cubic Li1 Mo1 Ti1 Zr1 (F-43m)
functional: DFT-HSE06
remark: doubtful: it includes the strain energy of another functional's geometry
energy of formation: 0.2 eV/atom